Computed values

At the Meep, on r2SCAN level, SrNi2Sb2 (I4/mmm) shows an extinction ratio of the wire grid at 193 nm of 23.4 dB and a transmission of the wire grid at 193 nm of 29 %. At the r2SCAN+rVV10 level, TaBa3As3O (Pnma, no. 62) shows a theoretical density of 5.47 g/cm^3, a formation energy with respect to competing phases of -65 meV/atom and an energy of cohesion of 5.08 eV/atom.